Computed values

When isolated Sc atom on defective free-standing ML 1T-ZrS₂ (one V_S, upper S sublayer) is calculated with RPBE on r2SCAN+rVV10 geometries (remark: the same calculation in r2SCAN+rVV10 missed its lab check), the binding strength at the deepest site, measured from the isolated atom (positive if bound) is 4.45 eV and the energy relative to an adatom on the pristine sheet at its deepest site is -0.04 eV.

We ran rev-vdW-DF2 on r2SCAN+rVV10 geometries on Pd adatom on a free-standing 1H-WSe₂ monolayer with a V_Se2 column vacancy (top and bottom Se of the same column missing) (remark: the same calculation in r2SCAN+rVV10 missed its lab check) and found that its binding strength at the deepest site, measured from the isolated atom (positive if bound) is 3.95 eV, its relative energy of the permeation transition state (reference: isolated atom) is -1.02 eV, its energy relative to an adatom on the pristine sheet at its deepest site is -1.99 eV and its relative energy of the pass-through transition state (zero: adatom on pristine sheet) is 0.93 eV.

We ran r2SCAN+rVV10 on isolated Rh atom on defective free-standing ML 1T-ZrS₂ (one V_S, upper S sublayer) (remark: this method missed its lab check) and found that its binding strength at the deepest site, measured from the isolated atom (positive if bound) is 5.65 eV, its relative energy of the permeation transition state (reference: isolated atom) is -3.86 eV, its energy of the Rh atom at its global minimum site, bulk Rh as reference is 0.14 eV, its ΔETS for passing through the sheet (ref. bulk Rh) is 1.93 eV, its energy relative to an adatom on the pristine sheet at its deepest site is -1.13 eV and its relative energy of the pass-through transition state (zero: adatom on pristine sheet) is 0.66 eV.

When one Ca atom on freestanding graphene with a single C vacancy surrounded by 3 substitutional N atoms in place of its rim atoms is calculated with rev-vdW-DF2 on r2SCAN+rVV10 geometries (remark: the same calculation in r2SCAN+rVV10 missed its lab check), the binding strength at the deepest site, measured from the isolated atom (positive if bound) is 4.83 eV, the relative energy of the permeation transition state (reference: isolated atom) is 0.43 eV, the energy relative to an adatom on the pristine sheet at its deepest site is -3.92 eV and the relative energy of the pass-through transition state (zero: adatom on pristine sheet) is 1.34 eV.

We ran RPBE on rev-vdW-DF2 geometries on isolated W atom on a suspended pristine 1H-TaS₂ monolayer (remark: the same calculation in r2SCAN+rVV10 missed its lab check) and found that its binding strength at the deepest site, measured from the isolated atom (positive if bound) is 5.68 eV and its relative energy of the permeation transition state (reference: isolated atom) is -3.25 eV.

We ran RPBE on rescaled r2SCAN geometries on interstitial N paired with interstitial O in cubic Rh [#225] (108-site supercell) (remark: not checked against measurements) and found that its binding energy (most stable structure identified, positive for attraction and negative for repulsion) is 0.178 eV.

We ran r2SCAN on the Si_Al-H_i pair in cubic Al [#225] (108-site supercell) (remark: not checked against measurements) and found that its binding energy (most stable structure identified, positive for attraction and negative for repulsion) is 0.009 eV.

We ran RPBE on r2SCAN+rVV10 geometries on single In atom on free-standing ML 1H-WSe₂ with an in-plane Se divacancy, both vacancies in the top face at adjacent sites (remark: the same calculation in r2SCAN+rVV10 missed its lab check) and found that its binding strength at the deepest site, measured from the isolated atom (positive if bound) is 1.49 eV, its relative energy of the permeation transition state (reference: isolated atom) is 3.22 eV, its energy relative to an adatom on the pristine sheet at its deepest site is -1.39 eV and its relative energy of the pass-through transition state (zero: adatom on pristine sheet) is 3.32 eV.

We ran rev-vdW-DF2 on r2SCAN+rVV10 geometries on isolated Nb atom on suspended pristine graphene (remark: the same calculation in r2SCAN+rVV10 missed its lab check) and found that its binding strength at the deepest site, measured from the isolated atom (positive if bound) is 1.47 eV and its relative energy of the permeation transition state (reference: isolated atom) is 4.75 eV.

When isolated Ir atom on defective free-standing ML 1T-PtSe₂ (one V_Se, upper Se sublayer) is calculated with rev-vdW-DF2 on r2SCAN+rVV10 geometries (remark: the same calculation in r2SCAN+rVV10 missed its lab check), the binding strength at the deepest site, measured from the isolated atom (positive if bound) is 5.60 eV and the energy relative to an adatom on the pristine sheet at its deepest site is -1.47 eV.

We ran RPBE on r2SCAN+rVV10 geometries on one K atom on free-standing pristine graphene (remark: the same calculation in r2SCAN+rVV10 missed its lab check) and found that its binding strength at the deepest site, measured from the isolated atom (positive if bound) is 0.89 eV and its relative energy of the permeation transition state (reference: isolated atom) is 14.34 eV.

When free-standing h-BN monolayer with one hexagonal ring removed and its 6 rim atoms each terminated with one H, plus one Sr adatom is calculated with rev-vdW-DF2 on r2SCAN+rVV10 geometries (remark: the same calculation in r2SCAN+rVV10 missed its lab check), the binding strength at the deepest site, measured from the isolated atom (positive if bound) is 0.22 eV, the relative energy of the permeation transition state (reference: isolated atom) is 1.59 eV, the energy relative to an adatom on the pristine sheet at its deepest site is 0.00 eV and the relative energy of the pass-through transition state (zero: adatom on pristine sheet) is 1.81 eV.